Calculated properties

Formula  Symmetry  Theory  Density of states within about 0.2 eV of the Fermi level [states/eV per atom]
CuZn6  Fm-3m  AM05  0.308